Simulation summary

Compound & Space group & Functional & Calculated density [g/cc] & Energy relative to the most stable decomposition products [meV atom⁻¹] & Cohesion energy [eV/atom] & experiment \\
\hline
monoclinic arsenic trioxide (As$_{2}$O$_{3}$) & P2$_{1}$ & r²SCAN+rVV10 & 4.12 & 11 & 4.22 & As2O3 (arsenolite, Fd-3m): density = 3.87 g/cm³ (298 K, X-ray density); As2O3 (arsenolite, Fd-3m): cohesive energy = 4.1007 eV per atom (0 K) \\
tetragonal Cs$_{2}$CdSnTe$_{4}$ & I$\bar{4}$2m & r²SCAN+rVV10 & 5.36 & -25 & 2.85 & - \\